{"compound": "RbTaSe2", "space_group": "P-6m2", "method": "SCAN+rVV10", "ΔH_f [eV/atom]": -1.0}
{"compound": "Co-Rh compound Co3Rh", "space_group": "No. 221", "method": "DFT-HSE06", "ΔH_f [eV/atom]": -0.2}
{"compound": "InAlB2N4", "space_group": "No. 121", "method": "RPA@r²SCAN", "ΔH_f [eV/atom]": -0.5}
{"compound": "SrAgPO4", "space_group": "No. 63", "method": "PBEsol+D3(BJ)", "remark": "doubtful: it includes the strain energy of another functional's geometry", "ΔH_f [eV/atom]": -2.2}
{"compound": "AgFe2IO6", "space_group": "R3", "method": "DFT-r2SCAN", "ΔH_f [eV/atom]": -0.9}
{"compound": "sodium mercury telluride (Na2HgTe2)", "space_group": "No. 139", "method": "PBEsol+D3(BJ)", "ΔH_f [eV/atom]": -0.5}
{"compound": "GaAl3AsSb3", "space_group": "No. 38", "method": "DFT-HSE06", "ΔH_f [eV/atom]": -0.3}
{"compound": "V-Ir-Sn compound V2Ir3Sn", "space_group": "No. 123", "method": "DFT-r2SCAN", "ΔH_f [eV/atom]": -0.3}
{"compound": "Ta-Ru-Pt-Ni compound TaRuPtNi", "space_group": "No. 47", "method": "BEEF-vdW", "ΔH_f [eV/atom]": -0.5}
{"compound": "Cu2ScAlCl8", "space_group": "C2", "method": "DFT-PBEsol", "remark": "doubtful: it relaxed to a cell whose proportions differ from the given one's by over 8%", "ΔH_f [eV/atom]": -1.4}
{"compound": "Y-Zn-Ga compound YZn3Ga4", "space_group": "No. 123", "method": "r²SCAN-L", "ΔH_f [eV/atom]": -0.2}
{"compound": "ordered NbAs0.75P0.25", "space_group": "No. 5", "method": "DFT-r2SCAN", "ΔH_f [eV/atom]": -0.9}
{"compound": "BaCdO2", "space_group": "P3121", "method": "LAK", "remark": "doubtful: it includes the strain energy of another functional's geometry", "ΔH_f [eV/atom]": -2.1}
{"compound": "ordered Rb0.75Li0.25I2", "space_group": "No. 8", "method": "DFT-HSE06", "remark": "doubtful: it includes the strain energy of another functional's geometry", "ΔH_f [eV/atom]": -1.1}
{"compound": "Pb3HgSTe3", "space_group": "R3m", "method": "DFT-HSE06", "ΔH_f [eV/atom]": -0.4}
{"compound": "Sc-Al-Ru compound ScAlRu2", "space_group": "No. 225", "method": "AM05", "ΔH_f [eV/atom]": -0.5}
{"compound": "Ga2AsBi", "space_group": "No. 122", "method": "DFT (LDA)", "ΔH_f [eV/atom]": -0.1}
{"compound": "Ba-Rh-Cd compound BaRh2Cd", "space_group": "No. 166", "method": "rMS-RPBEl", "ΔH_f [eV/atom]": -0.1}
{"compound": "Ge5SSe3Te", "space_group": "No. 160", "method": "DFT-r2SCAN", "ΔH_f [eV/atom]": -0.1}
{"compound": "Au3C", "space_group": "R-3m", "method": "DFT (LDA)", "remark": "doubtful: it includes the strain energy of another functional's geometry", "ΔH_f [eV/atom]": 0.9}
{"compound": "H4SnAs2F2", "space_group": "No. 12", "method": "r²SCAN+rVV10", "remark": "doubtful: it includes the strain energy of another functional's geometry", "ΔH_f [eV/atom]": -0.6}
{"compound": "CuGaTeS", "space_group": "No. 9", "method": "DFT-HSE06", "ΔH_f [eV/atom]": -0.5}
{"compound": "GaAl3As3Sb", "space_group": "No. 25", "method": "DFT-r2SCAN", "ΔH_f [eV/atom]": -0.5}
{"compound": "Ti3Ag2NiGaAl2", "space_group": "Amm2", "method": "DFT-HSE06", "ΔH_f [eV/atom]": -0.3}